{"formula": "one excess Bi atom in organosilicate low-k dielectric (SiCOH) with 1/4 of bridges as CH2", "case": "charge state +1, E_F at midgap, averaged over the lowest-energy site of each cell", "xc": "HSE06 on r²SCAN geometries", "remark": "not checked against measurements; the glass is a bond-switching model", "solution energy relative to a free Bi atom [eV]": 0.77}
{"formula": "trigonal diniobium nitride (Nb2N)", "sg": "#162", "case": "ruthenium atom occupying a niobium lattice site, chemical potentials bounded by the elemental phases or spontaneous vacancy formation, competing compounds not considered", "xc": "optB86b-vdW on r²SCAN geometries", "remark": "not checked against measurements", "Ru impurity formation energy in the Nb-rich limit, referenced to bulk Ru [eV]": 2.10, "Ru impurity formation energy in the N-rich limit, referenced to bulk Ru [eV]": 0.52}
{"formula": "tetragonal dititanium nitride (Ti2N)", "sg": "#136", "case": "interstitial lithium", "xc": "PBEsol on r²SCAN geometries", "remark": "not checked against measurements", "heat of solution of Li from bulk lithium [eV]": 3.46}
{"formula": "interstitial Ca solute atom in hydrogenated amorphous silicon carbonitride SiCN:H (39% H)", "case": "q = 0, average of the lowest-energy sites of the cells", "xc": "DD-PBE0 on r²SCAN geometries", "remark": "not checked against measurements; the glass is a bond-switching model", "solution energy relative to a free Ca atom [eV]": -2.32}
{"formula": "excess Fe atom in non-crystalline SiO2", "case": "charge state +3, E_F at midgap, averaged over the lowest-energy site of each cell", "xc": "PBEsol on r²SCAN geometries", "remark": "not checked against measurements; a learned potential made the glass", "formation energy with μ_Fe = E(bulk Fe) [eV]": 8.03, "solution energy relative to a free Fe atom [eV]": 2.37}
{"formula": "one extra Ru atom in organosilicate glass (SiCOH) with a 1:1 methyl:Si ratio", "case": "charge state -1, E_F at midgap, averaged over the lowest-energy site of each cell", "xc": "DD-PBE0 on r²SCAN geometries", "remark": "not checked against measurements; the glass is a bond-switching model", "solution energy relative to a free Ru atom [eV]": 1.59}
{"formula": "cubic copper (Cu)", "sg": "#225", "case": "substitutional nickel atom", "xc": "DFT (r2SCAN)", "remark": "not checked against measurements", "heat of solution of Ni from bulk nickel [eV]": 0.06}
{"formula": "hexagonal zirconium (Zr)", "sg": "#194", "case": "interstitial silver", "xc": "RPBE on r²SCAN geometries", "remark": "not checked against measurements", "heat of solution of Ag from bulk silver [eV]": 2.47}
{"formula": "excess Ti atom in non-crystalline Ta50C25N25", "case": "largest interstitial voids as initial sites, relaxed, arithmetic mean over sites", "xc": "RPBE on r²SCAN geometries", "remark": "not checked against measurements; a learned potential made the glass; the glass settled further at some sites", "formation energy with μ_Ti = E(bulk Ti) [eV]": -1.19}
{"formula": "Si3N4 in the amorphous state", "case": "one Ne atom, lowest-energy site in one cell, centered 2.43 Å from the nearest atom of the pristine glass, shortest contact Ne–N 2.50 Å", "xc": "PBE0-D3(BJ) on r²SCAN+rVV10 geometries", "remark": "not checked against measurements; a learned potential made the glass", "solution energy E_sol (gas-phase reference, negative = bound) [eV]": 0.38}
{"formula": "excess Al atom in non-crystalline Ru80P20", "case": "largest interstitial voids as initial sites, relaxed, arithmetic mean over sites", "xc": "PBEsol on r²SCAN geometries", "remark": "not checked against measurements; a learned potential made the glass", "formation energy with μ_Al = E(bulk Al) [eV]": -0.59}
{"formula": "Rh", "sg": "Fm-3m", "case": "I trapped at a vacancy, I next to 12 Rh, including the vacancy's formation, I taken from I2 gas", "xc": "RPBE on rescaled r²SCAN geometries", "remark": "not checked against measurements", "heat of solution without zero-point correction [eV]": 2.62, "energy of solution corrected for zero-point vibrations using r2SCAN frequencies [eV]": 2.64}